monoclinic zirconia, B_Zr defect, 1×10²⁰ cm⁻³ defects in the -1 charge state, B displaced on relaxation into an interstitial–vacancy-like pair, without phonon–carrier scattering by PBEsol (partly with r2SCAN force constants) + T-matrix and Boltzmann transport (remark: the same calculation in r2SCAN missed its lab check on dopants that give free carriers; the host's anharmonic force constants fit less well than usual) → average mass-only phonon-defect scattering rate at 1.5 THz 0.36 ns⁻¹, average mass-only phonon-defect scattering rate at 2 THz 1.1 ns⁻¹, average mass-only phonon-defect scattering rate at 3 THz 5.7 ns⁻¹, average mass-only phonon-defect scattering rate at 4 THz 15 ns⁻¹, average mass-only phonon-defect scattering rate at 6 THz 63 ns⁻¹, average mass-only phonon-defect scattering rate at 8 THz 62 ns⁻¹
interstitial H in amorphous In-Ga oxide (In:Ga = 2:1), charge -1, with H bonded to In at 1.84 Å, In at 1.98 Å, and 2.40 Å from the nearest O by r2SCAN (remark: a learned potential made the glass; this method's wavenumbers just missed their lab check) → highest hydrogen mode frequency, harmonic 1440 cm-1, QTAIM charge of H -0.43 e
a-InGaZnO4 obtained at a quenching rate of 3 K ps⁻¹, Zn atom (bonded to 5 O; 2.83 Å from the defect) at an O vacancy (charge +2; the missing O was bonded to 1 In, 1 Ga and 1 Zn; nearest metals Zn at 2.3 Å, Zn at 2.8 Å, Ga at 3.0 Å, Ga at 3.0 Å and In at 3.2 Å) by r2SCAN (remark: not checked against measurements; a learned potential made the glass; without the cell's charged background, about 0.2 eV higher per unit of positive charge; with the core hole its sign may differ) → Zn 1s binding energy shift without final-state effects, relative to the Zn average in the defect-free film 0.21 eV, initial-state Zn 1s core-level shift (CLS) from the same atom's binding energy in the pristine structure 0.03 eV
gaseous MoCl4(PMe3)⁻, quartet, anion of: tetrachloro(trimethylphosphine)molybdenum by ωB97X-D3(BJ) → largest Cl–Mo–P bond angle 97 °
(101) surface of α-cristobalite SiO2 with a single-silanol density of 4.9 nm⁻², C atom (in C6H21HfN3O4Ta; bonded to 3 H and N; one of 6 alike) of the adsorbed product of the step Ta-O-H* + Hf(NMe2)4 → Ta-O-Hf(NMe2)3* + HNMe2 (earlier: TaCl5 binds at O-H and loses Cl as HCl, then H2O replaces the grafted group's Cl with OH, releasing HCl (four times)), surface concentration Γ = 0.61 nm⁻² by HSE06 ΔSCF on r2SCAN+rVV10 geometries (remark: its lab check passed, but had no case like this; the product may have lower forms) → C 1s XPS peak position on a binding-energy scale zeroed at the adsorbate-free surface's vacuum level and calibrated with one measured line 290.63 eV
reaction 6 Al(C2H5)3(g) + Ru(CO)4(g) → RuAl6(s) + 9 C2H4(g) + 9 C2H6(g) + 4 CO(g) by RPBE//rev-vdW-DF2 (remark: this method missed its lab check, putting depositions too far uphill) → ΔE_elec of reaction -0.71 eV, reaction free energy at 200 °C with each gas at 1 bar -10.12 eV, reaction free energy at 300 °C with each gas at 1 bar -11.95 eV, reaction free energy at 400 °C with each gas at 1 bar -13.73 eV
OH adsorbed on β-Si3N4(0001) with 6.0 NH2 and 6.0 NH per nm², coverage 0.67 per nm², intact by r2SCAN+rVV10 (remark: a self-trapped state could be lower; the gap nearly closes, so it's sensitive to the cell and method) → smallest H-acceptor separation among surface-donated N-H···O hydrogen bonds 1.90 Å, largest adsorption-induced change in O-H bond length -0.009 Å
amorphous phase of In-Ga-Zn-O with 2:3:1 cation stoichiometry, O atom (bonded to 3 In and 1 Zn; 3.65 Å from the defect) at interstitial H (charge +1; as a hydroxyl; nearest metals In at 2.7 Å, In at 2.8 Å, In at 2.9 Å, In at 2.9 Å and In at 3.0 Å) by r2SCAN (remark: such values missed their lab check; a learned potential made the glass) → ¹⁷O quadrupolar coupling constant C_Q -2.14 MHz, electric field gradient asymmetry parameter 0.01
amorphous phase of In-Ga-Zn-O with 1:1:4 cation stoichiometry, Ga atom (bonded to 4 O; 3.08 Å from the defect) at an O vacancy (charge +2; the missing O was bonded to 1 Ga and 3 Zn; nearest metals Zn at 2.2 Å, Zn at 2.4 Å, Ga at 2.4 Å, Zn at 2.6 Å and Ga at 3.1 Å) by HSE06 on r2SCAN geometries (remark: such values missed their lab check; a learned potential made the glass) → NQCC C_Q for Ga-71 32.7 MHz
hexagonal ZnO (P63mc) in which H substitutes for 2.08% of the O (dopant concentration 8.8×10²⁰ cm⁻³), periodic impurity array (q = 0), undoped r2SCAN latt. params., site sym. 3m by r2SCAN (remark: the same calculation in HSE06 missed its lab check; another form is close in energy, and other methods may prefer it) → optical effective mass change with SOC relative to the value without SOC (undoped host, rigid bands, equal electron count) 0.0 %
MoO2I(ads) on hex. MoSi2(10-11) (Si-term.) by rev-vdW-DF2 → shortest Mo-Si distance (adsorbate Mo, surface Si) 2.46 Å, minimum Mo-Mo bond length between adsorbate and surface 2.79 Å, shortest O-Si distance (adsorbate O, surface Si) 1.68 Å, shortest O-Mo distance (adsorbate O, surface Mo) 2.18 Å, Mo-I bond length of the adsorbed species 2.64 Å, longest intra-adsorbate Mo-O bond length 1.99 Å
antiparallel bilayer of BN with its upper layer shifted 5/6 of the cell's long diagonal from Ab Ac stacking, sites lettered from the bottom, anions in capitals, Ab Ba is at 1/3 by r2SCAN+rVV10 (remark: not checked against measurements) → energy relative to Ab Ba stacking 14.41 meV per unit cell, vertical distance between the nearest atomic planes of adjacent layers 3.434 Å
amorphous In-Ga-Zn oxide (In:Ga:Zn = 2:1:2), O atom (bonded to 2 In, 1 Ga and 1 Zn; 3.74 Å from the defect) at an O vacancy holding one H (charge +1; as H on metal; the missing O was bonded to 1 In and 2 Ga; nearest metals Ga at 2.1 Å, Ga at 2.4 Å, In at 2.7 Å, Zn at 3.2 Å and Zn at 3.2 Å) by HSE06 on r2SCAN geometries (remark: such values missed their lab check; a learned potential made the glass) → ¹⁷O quadrupolar coupling constant C_Q -2.96 MHz
a free-standing (110) film of 6 cation layers cut from tetragonal (P42/nmc) HfO2, indexed on a 3.6 × 3.6 × 5.2 Å cell, with 2 HF taken up on each face per 26 Å² cell by PBEsol on r2SCAN+rVV10 geometries (remark: not checked against measurements; it may have no barrier to the lower form; sensitive to the arrangement of H; only metastable) → absolute vacuum-level difference between the two surfaces 0.00 eV
gaseous ZnMe(OCH2CF3), name: methyl(2,2,2-trifluoroethoxo)zinc by ωB97M-V//ωB97X-D3(BJ) (remark: not checked against measurements) → vertical ionization potential 10.14 eV, adiabatic ionization energy (AIE) 9.64 eV, adiabatic electron affinity (AEA) 0.14 eV, vertical detachment energy of the anion 1.20 eV
clean Co(0001), reaction Ta(NMe2)5 → C10H29N5Ta* + H* (by C-H scission; Ta(NMe2)5 = pentakis(dimethylamido)tantalum), in-plane cell area 0.84 nm² by r2SCAN+rVV10 (remark: not checked against measurements) → reaction energy from the separated reactants to the adsorbed products, with the surface annealed -1.93 eV
wurtzite aluminum nitride [P63mc, hexagonal], Zr_Al defect, total magnetic moment 0 μB for q = +1 and 1 μB for q = 0 by r2SCAN → total mass-weighted distortion ΔQ (+1/0) 1.75 amu^½ Å, largest atom displacement on changing charge state, +1/0 0.16 Å
La2PI2 [P-3m1], r2SCAN structure by HSE06 + Boltzmann transport with a constant relaxation time (remark: the same calculation in r2SCAN missed its lab check on Hall coefficients for a constant mean free path; without dispersion, so weakly bound layers or chains may lie too far apart; so anisotropic that a polycrystal's value can lie far from the mean; numerically unsure, as it hardly conducts in one direction) → low-field ordinary Hall constant at 295 K for a field applied along the a direction (positive if hole-like) -3.22 ×10⁻¹⁰ m³/C, ordinary Hall coefficient R_0 in the low-field limit (T = 295 K, H ∥ c, negative for electrons) -8.49 ×10⁻¹⁰ m³/C, orientation-averaged normal Hall coefficient at 295 K (low field, negative for n-type conduction) -4.98 ×10⁻¹⁰ m³/C
amorphous In-Ga-Zn oxide (In:Ga:Zn = 5:1:6), O atom (bonded to 1 In and 3 Zn; 3.08 Å from the defect) at an O vacancy holding one H (charge -1; as H on metal; the missing O was bonded to 2 In and 2 Zn; nearest metals Zn at 1.8 Å, In at 2.0 Å, Zn at 2.3 Å, In at 2.7 Å and In at 3.7 Å) by LAK on r2SCAN geometries (remark: such values missed their lab check; a learned potential made the glass; it may ionize in a larger cell; metals trap two of the electrons, and in HSE06 such forms are almost never as stable as charge +1) → ¹⁷O quadrupolar coupling constant C_Q -1.39 MHz
gas-phase dissociation TaF5(NHMe2) → TaF5 + HNMe2 by PBE0-D3(BJ)//ωB97X-D3(BJ) (remark: not checked against measurements) → bond cleavage energy at 0 K 1.44 eV
Hf0.5Zr0.5O2 in the tetragonal P42/nmc phase with 3.12% carbon substitution on the cation sublattice, stress-free, Zr16Hf15CO64 SQS supercell, one configuration by r2SCAN+rVV10 (remark: the tetragonal cell is distorted, and is tetragonal only on average) → unit-cell volume per cation site 33.54 Å3
gaseous YFCl2, name: dichlorofluoroyttrium by ωB97M-V//ωB97X-D3(BJ) → change in cation energy upon geometry optimization from the neutral structure -1.11 eV, ΔE for anion relaxation from the neutral equilibrium structure -0.13 eV
SbCl2 + I⁺ + 2e⁻ channel in the electron ionization of gas-phase SbCl2I by ωB97M-V//ωB97X-D3(BJ) (remark: not checked against measurements) → thermodynamic threshold (T = 0 K) 12.34 eV
gaseous CF2Br, name: bromodifluoromethyl radical by ωB97M-V without VV10//ωB97X-D3(BJ) (remark: not checked against measurements) → isotropic static electronic polarizability 5.67 Å3
rhodium (211) surface with adsorbed OH, slab cell with a surface area of 1.07 nm² by rev-vdW-DF2 → φ (coverage 15.9 nm⁻²) 5.75 eV, mean net charge per adsorbate from Bader analysis, coverage 15.9 per nm² -0.37 e, φ (coverage 16.9 nm⁻²) 5.52 eV, mean net charge per adsorbate from Bader analysis, coverage 16.9 per nm² -0.37 e
short-circuited Mo(110)/Hf0.5Zr0.5O2(001)/Mo(110) capacitor with a polar Pca2_1 film, 8 cation planes thick, ordered alloy, bcc Mo strained to fit the film, abrupt single-domain model, polarization counted from cubic fluorite, with 1/2 N added for each outermost cation at its top interface, polarized away from the top interface, at the interface that the polarization points toward by r2SCAN+rVV10 (remark: not checked against measurements) → interlayer spacing between the last cation layer of the film and the first electrode layer 2.57 Å, rumpling of the electrode's first atomic plane 0.34 Å, Bader charge per unit area of the electrode half nearer the interface 0.26 e/nm², mean QTAIM charge of the outermost O atoms in the film -1.26 e, greatest out-of-plane protrusion of the film's O atoms past its interfacial cation layer 1.10 Å
cubic aluminum [Fm-3m, cubic], strained along the (110) plane normal, no lateral cell relaxation by r2SCAN (remark: not checked against measurements; the functionals may not fail in the same way; in r2SCAN an instability sets in before the peak) → σ_ideal (uniaxial strain, first true-stress peak) 12.0 GPa, engineering tensile strain at peak stress 30 %, ideal-strength-to-longitudinal-modulus ratio (σ_ideal/M) 0.078
gas-phase dissociative ionization e⁻ + GaCl3(NMe3) → GaCl3 + NMe3⁺ + 2 e⁻ by PBE0-D3(BJ)//ωB97X-D3(BJ) (remark: not checked against measurements) → thermodynamic threshold (T = 0 K) 9.18 eV
amorphous-phase In2O3, 9 non-hydroxyl O atoms (those within 4 Å of the defect) at interstitial H (charge -1; as a hydroxyl; nearest metals In at 2.5 Å, In at 2.5 Å, In at 2.6 Å, In at 2.8 Å and In at 2.8 Å) by r2SCAN (remark: not checked against measurements; a learned potential made the glass; it may ionize in a larger cell; metals trap two of the electrons, and in HSE06 such forms are almost never as stable as charge +1; includes a lasting rearrangement of the glass; without the cell's charged background, about 0.2 eV higher per unit of positive charge) → mean O 1s binding energy shift in the initial-state approximation, relative to the same atoms without the defect -0.06 eV
aqueous [AsCl4]⁻, distorted seesaw, singlet by B3LYP-D4/C-PCM with no outer waters → minimum arsenic-to-chlorine bond distance 2.253 Å, max. As-Cl bond distance 2.516 Å
diamond cubic silicon, Pt_Si–C_i, charge -1, spin 1/2, about Cs symmetry, nucleus: Si with 1 C at 1.87 Å, 3 Si at 2.30 to 2.51 Å and 1 Pt at 2.40 Å, 1.87 Å from the atom with the most spin, mean of 2 alike by DD-PBE0 on HSE06 geometries (remark: the isotropic part lacks core polarization) → ²⁹Si isotropic hf coupling (A_xx + A_yy + A_zz)/3 21.9 MHz, ²⁹Si dipolar hyperfine coupling T (A∥ = a_iso + 2T) -0.49 MHz
W [Im-3m], step along [1-11] on the (110) surface, unreconstructed, one layer high, from the vicinal (4 3 -1) surface with terraces 9.0 Å wide by r2SCAN+rVV10 on rescaled PBEsol geometries (remark: this method missed its lab check) → ledge formation energy per edge repeat unit 582 meV, E_step per unit length 212.0 meV/Å